DFT results

When rhombohedral Cs2PtU3O12 (R-3m) is calculated with DFT (r2SCAN), the Cs-site V_zz is 1.04 ×10²¹ V/m², the (V_xx − V_yy)/V_zz at the Cs site is 0.00, the absolute value of the nuclear quadrupole coupling constant of cesium is 0.087 MHz, the highest Cs NQR frequency is 0.019 MHz, the U-site V_zz is 14.4 ×10²¹ V/m² and the (V_xx − V_yy)/V_zz at the U site is 0.54.
When orthorhombic IrPdSn2 (Pmc21) is calculated with DFT (r2SCAN), the Pd-site V_zz is -7.12 ×10²¹ V/m², the (V_xx − V_yy)/V_zz at the Pd site is 0.36, the absolute value of the nuclear quadrupole coupling constant of palladium is 114 MHz and the highest Pd NQR frequency is 33.3 MHz.
We ran DFT (r2SCAN) on orthorhombic Zr5Rh2In4 (Pbam) and found that its Rh-site V_zz is 11.5 ×10²¹ V/m² and its (V_xx − V_yy)/V_zz at the Rh site is 0.32.
When CuGa3Cr8Se16 (P-4m2) is calculated with DFT (r2SCAN), the Cu-site V_zz is 0.15 ×10²¹ V/m², the (V_xx − V_yy)/V_zz at the Cu site is 0.00, the absolute value of the nuclear quadrupole coupling constant of copper is 0.774 MHz and the highest Cu NQR frequency is 0.387 MHz.